Cs2KV2F9 (P63/mmc)
functional: PBE+U
formation energy: -3.19 eV/atom